Computed values

1. V$_5$Ru$_6$Zn in Cmmm: r²SCAN elastic constant (C11) 408 GPa, elastic constant (C12) 177 GPa, elastic constant (C13) 190 GPa, elastic constant (C22) 396 GPa, elastic constant (C23) 186 GPa, elastic constant (C33) 385 GPa
2. MgCN$_2$ in P6$_3$/mmc: r²SCAN elastic constant (C11) 156 GPa, elastic constant (C12) 46.5 GPa, elastic constant (C13) 58.1 GPa, elastic constant (C33) 404 GPa, elastic constant (C44) 4.9 GPa
3. La$_4$NiIr$_3$ in Pmm2: r²SCAN elastic constant (C44) 33.6 GPa, elastic constant (C55) 19.0 GPa, elastic constant (C66) 18.5 GPa
4. La$_2$Co$_2$Al$_2$C in C2/m: r²SCAN elastic constant (C11) 125 GPa, elastic constant (C12) 33.6 GPa, elastic constant (C13) 33.1 GPa, elastic constant (C22) 153 GPa, elastic constant (C23) 62.4 GPa, elastic constant (C33) 106 GPa